a free-standing (111) film of 5 cation layers cut from polar orthorhombic (Pca21) HfO2, polar axis c, with 1 H2O taken up on each face per 45 Å² cell
functional: LDA on r2SCAN+rVV10 geometries
remark: the same calculation in r2SCAN+rVV10 missed its lab check; includes the effect of the field from its faces' net charge
total-energy change on adsorption per H2O added to the pristine slab (negative if stabilizing): -2.053 eV

a free-standing (011) film of 8 cation layers cut from polar orthorhombic (Pca21) Hf0.5Zr0.5O2, polar axis c, Hf and Zr in alternate planes, with 1 × (NH2⁻ added on the positive face and H⁺ added on the negative face) per 37 Å² cell
functional: r2SCAN+rVV10
remark: not checked against measurements; rough, as the bare film leaves this phase
E_ads per charge pair put on the faces of the bare film by taking up NH3 (negative if favourable): -0.703 eV